Calculated properties

With r²SCAN molecular dynamics, we obtain for a recoil event initiated on the tellurium sublattice of antimony telluride (Sb₂Te₃) (tetradymite structure, site with 3 Sb neighbours, 140 atoms, T = 0 K, r2SCAN+rVV10 lattice, knock-on along [-0.48 1 -0.52 -0.01] at 46° to the closest bond direction, path passing 0.2 Å from the Te atom 4.3 Å ahead, one run, E_PKA = 14.3 eV) a distance of the primary knock-on atom (PKA) from its initial position at 80.54 fs of 2.67 Å, a distance of the primary knock-on atom (PKA) from its initial position at 119.08 fs of 3.01 Å, a distance of the primary knock-on atom (PKA) from its initial position at 179.17 fs of 3.45 Å, a distance of the primary knock-on atom (PKA) from its initial position at 261.67 fs of 4.07 Å, a distance of the primary knock-on atom (PKA) from its initial position at 396.67 fs of 4.31 Å and a distance of the primary knock-on atom (PKA) from its initial position at 591.67 fs of 3.77 Å.
With r²SCAN with semicore states, we obtain for an In atom (bonded to 6 O at 2.12 to 2.33 Å) in In₂O₃ (amorphous) (quenched, defect-free, sample ID 7) (remark: such values missed their lab check, which had only other elements; a learned potential made the glass) an indium-115 quadrupolar coupling C_Q of -253 MHz.
Calculations on an O atom (neighbours Ga at 1.86 Å (which has 3 O), Ga at 1.99 Å (6 O), In at 2.11 Å (6 O), In at 2.57 Å (5 O); 2.87 Å from the defect) at an O vacancy with one H 2.0 Å away (charge 0; as H on metal; the missing O was bonded to 2 Ga and 1 Zn; the metals nearest to the vacant site are Ga at 1.6 Å, Zn at 2.1 Å, Ga at 2.3 Å, Ga at 3.1 Å and Zn at 3.1 Å) in a-In–Ga–Zn–O with cation ratio In:Ga:Zn = 1:2:1 with HSE06 on r²SCAN geometries (remark: not checked against measurements; a learned potential made the glass; this form is never the stable one in HSE06) yield a ¹⁷O isotropic hfcc of -38.7 MHz, a principal ¹⁷O HFCC (smallest in magnitude) of -27.1 MHz, a principal value of A(¹⁷O) with the second-largest magnitude of -27.2 MHz and a principal ¹⁷O hyperfine coupling constant of largest magnitude of -61.8 MHz.
With HSE06-D3(BJ)//r²SCAN+rVV10 with a CCSD(T) cluster correction, we obtain for the etch step (*Si)3SiBr + Cl(g) → Si-Cl-Si, with the radical bridging the two atoms whose bond has parted (Cl• breaking the Si-Si back bond) on mono-Br-terminated Si(111), one Br per top-layer Si (in-plane supercell area: 1.15 nm2) (remark: this method missed its lab check on barriers; a higher saddle may lie on the way; a lower path may exist; any barrier to the etchant's arrival is left out; semilocal DFT tends to lower or remove radicals' barriers; the gas has taken charge in one state, which semilocal DFT tends to put too low; the saddle covers only a later part of the step) a reaction barrier with respect to the adsorbed reactant of 1.07 eV.
With LAK on r²SCAN geometries, we obtain for an O atom (bonded to 2 In and 1 Zn at 1.94 to 2.15 Å) in amorphous In-Zn oxide (In:Zn = 2:1) (defect-free, quenched sample 3) (remark: such values missed their lab check; a learned potential made the glass) a ¹⁷O quadrupolar coupling constant C_Q of 3.74 MHz.
Calculations on a substitutional chlorine impurity (Cl_O) in an amorphous oxide of Ga and Zn in the atomic ratio 1:2 (4-fold O site, pre-defect Zn–O distances 1.90/1.92/1.95/2.04 Å) with HSE06 (relaxed in HSE06) (remark: a learned potential made the glass; not checked against measurements; one site in one model; may include the glass's own relaxation; includes a lasting rearrangement of the glass) yield a Fermi level, counted upwards from the conduction band minimum, at which the ion takes two electrons and parts into a neutral O vacancy and a distant ion (charge +1) of -0.35 eV.
With G0W0@ωB97X-D3(BJ)//ωB97X-D3(BJ), we obtain for gaseous GeH3(NEtMe) (name: (ethylmethylamino)germane) a binding energy of occupied level 7, counted from the highest, with levels of like energy grouped of 14.9 eV, a binding energy of occupied level 8, counted from the highest, with levels of like energy grouped of 15.8 eV, a binding energy of occupied level 9, counted from the highest, with levels of like energy grouped of 18.3 eV and a binding energy of occupied level 10, counted from the highest, with levels of like energy grouped of 19.6 eV.
With HSE06, we obtain for interstitial Ag in cubic La2O3 in Ia-3 (remark: a lower state may be missing; the carriers may be the host's own; less sure for a partly filled d or f shell; r2SCAN misplaces the host's 4f levels; a charge may not be stable; the host's gap may be too narrow; this method missed its lab check) a (+3/+2) charge transition level above the VBM of 0.64 eV, a (+3/+2) charge transition level below the CBM of 4.30 eV, a (+2/+1) charge transition level above the VBM of 0.71 eV and a (+2/+1) charge transition level below the CBM of 4.24 eV.
Calculations on an N atom (bonded to 3 Si at 1.75 to 1.86 Å; 3.3 Å from the defect's centre; 2.8 Å into the amorphous Si3N4 from the interface at the N face (000-1) of GaN) at interstitial H (charge +1; 0.2 Å into the amorphous Si3N4 from the interface at the N face (000-1) of GaN) in a stack of Si₃N₄/GaN system (polar GaN orientations) with r²SCAN ΔSCF on HSE06 geometries (remark: atoms' shifts narrowly missed their lab check; one small model of the interface) yield a defect-induced shift in the N 1s binding energy of the same atom of 0.31 eV.
With r²SCAN ΔSCF on r²SCAN+rVV10 geometries, we obtain for an O atom (bonded to H and C, and to 2 Ta of the surface) of intact adsorbed iPrOH on clean Ta(110) (adsorbate coverage of 0.81 per nm²) (remark: not checked against measurements; at best metastable, as a reacted form is lower) a core-level O 1s binding-energy shift (relative to O bonded to H and C in gaseous iPrOH, after adding the adsorbate-free surface's work function) of 0.04 eV, an initial-state part of the O 1s shift (relative to O bonded to H and C in gaseous iPrOH, after adding the adsorbate-free surface's work function) of 3.68 eV and a final-state (screening) part of the O 1s shift (relative to O bonded to H and C in gaseous iPrOH, after adding the adsorbate-free surface's work function) of -3.64 eV.
Calculations on the reaction Rh(C2H4)2(Cp)* → Rh(C2H4)(Cp)* + C2H4* on Rh(211) precovered with 1.7 (Cp) per nm² (periodic surface cell of 1.78 square nanometres) with harmonic transition-state theory on rev-vdW-DF2 (remark: this method missed its lab check on clean surfaces' barriers; the layer rearranges into a higher form than its reference, and a lower one may exist; an adsorbate's ring lies on the surface, and has nearly left its metal; an adsorbed state may be short-lived; the search may have missed a lower arrangement of the layer; may be too fast, as any rise to the separated fragments isn't counted) yield a log10 k_f(200 °C) in s⁻¹ of 12.5, a log10 k_f(300 °C) in s⁻¹ of 12.5 and a log10 k_f(400 °C) in s⁻¹ of 12.5.
With HISS, we obtain for an O vacancy near the interface of SiO2 on Si0.75Ge0.25(110) strained to Si (0.7 Å into the amorphous SiO2 from interface 1, at a site bonded to 2 Si, Fermi level at the VBM of Si0.75Ge0.25, against O2 molecules) (remark: one site in one model; not checked against measurements) an E_form(q = 0) of 5.39 eV.